DFT results

formula; space group; functional; result
Al4 In1 Se7; #31; r²SCAN+rVV10; atomic volume 27.1 Å3/atom
Ga3 N8 Sr8; #12; DFT (r2SCAN); "plasma frequency ω_p 1.05 eV; Fermi velocity v_F (rms) 3.14 ×10⁵ m/s; ρ_0λ product 162 ×10⁻¹⁶ Ω m²; min. plasma freq. 0.83 eV; largest principal plasma frequency 1.34 eV; resistivity scaling figure of merit ρλ for the best axis 95.3 ×10⁻¹⁶ Ω m²"